Computed values

Ti3Fe8Al (#156), Mn_Ti (next to 1 Al, 12 Fe and 3 Ti), 1 out of 9 / DFT-PBEsol / near-Fermi-level density of states (DOS, window half-width ≈ 0.4 eV) 1.196 states/eV per atom / spin polarisation of the electronic states near the Fermi level -3.60 % / total magnetic moment per cell 21.6 μ_B / largest local magnetic moment (spin contribution) 2.772 μ_B
Ti3W (#63) / BEEF-vdW / near-Fermi-level density of states (DOS, window half-width ≈ 0.4 eV) 1.563 states/eV per atom